Relaxed structures from a DFT study of the reaction N2H4* + O* → NH2NH* + OH* on Ru(10-15) precovered with 8.9 O per nm²

They can include metastable forms and reference structures, such as a clean host or a free molecule. Learned potentials proposed many of the starting structures, and made any amorphous part.

A slab (O12Ru80), relaxed in rev-vdW-DF2 with the first 40 atoms held:
92
Lattice="12.5651 0 0 -1.1695 10.7792 0 0 0 22.5" pbc="T T F"
Ru 6.883 0.747 6
Ru 6.591 3.442 6
Ru 6.299 6.136 6
Ru 6.006 8.831 6
Ru 0.308 0.034 6.134
Ru 0.016 2.728 6.134
Ru -0.276 5.423 6.134
Ru -0.569 8.118 6.134
Ru 4.544 1.856 6.804
Ru 4.252 4.551 6.804
Ru 3.96 7.246 6.804
Ru 3.667 9.941 6.804
Ru 10.535 1.143 6.937
Ru 10.242 3.838 6.937
Ru 9.95 6.533 6.937
Ru 9.657 9.227 6.937
Ru 2.498 0.271 7.607
Ru 2.205 2.966 7.607
Ru 1.913 5.661 7.607
Ru 1.621 8.355 7.607
Ru 8.196 2.252 7.741
Ru 7.903 4.947 7.741
Ru 7.611 7.642 7.741
Ru 7.318 10.337 7.741
Ru 0.159 1.381 8.411
Ru -0.134 4.075 8.411
Ru -0.426 6.77 8.411
Ru -0.718 9.465 8.411
Ru 6.149 0.667 8.544
Ru 5.857 3.362 8.544
Ru 5.564 6.057 8.544
Ru 5.272 8.752 8.544
Ru 10.385 2.49 9.214
Ru 10.092 5.185 9.214
Ru 9.8 7.88 9.214
Ru 9.508 10.574 9.214
Ru 3.81 1.777 9.348
Ru 3.518 4.471 9.348
Ru 3.225 7.166 9.348
Ru 2.933 9.861 9.348
Ru 8.359 0.905 10.013
Ru 8.082 3.612 10.011
Ru 7.751 6.296 9.986
Ru 7.484 8.985 10.01
Ru 1.739 0.186 10.12
Ru 1.453 2.884 10.116
Ru 1.153 5.575 10.117
Ru 0.872 8.282 10.125
Ru 5.98 1.982 10.804
Ru 5.661 4.716 10.831
Ru 5.378 7.395 10.844
Ru 5.088 10.111 10.801
Ru 11.966 1.287 10.933
Ru 11.659 3.992 10.948
Ru 11.425 6.705 10.917
Ru 11.085 9.376 10.881
Ru 3.709 3.131 11.64
Ru 3.114 8.526 11.643
Ru 4.001 0.424 11.689
Ru 3.417 5.816 11.667
Ru 8.794 10.459 11.689
Ru 9.627 2.42 11.818
Ru 9.395 5.101 11.753
Ru 9.081 7.852 11.752
Ru 1.525 1.539 12.4
Ru 1.238 4.227 12.399
Ru 0.967 6.885 12.399
Ru 6.712 8.958 12.437
Ru 0.609 9.639 12.442
Ru 7.636 0.868 12.544
Ru 7.331 3.445 12.462
Ru 6.971 6.204 12.493
O 8.767 6.423 13.159
Ru 11.301 8.015 13.172
Ru 10.916 10.766 13.178
O 2.812 0.319 13.347
Ru 5.397 1.895 13.339
Ru 11.814 2.708 13.291
O 2.518 3.005 13.288
Ru 11.569 5.268 13.289
O 2.243 5.682 13.328
O 1.927 8.39 13.281
Ru 4.574 10.128 13.332
Ru 5.172 4.665 13.418
Ru 4.877 7.322 13.407
O 8.61 2.304 13.585
O 11.662 1.1 14.537
O 11.144 6.848 14.54
O 4.609 8.839 14.629
O 5.111 3.129 14.651
O 11.421 3.972 14.664
O 5.004 5.996 14.759
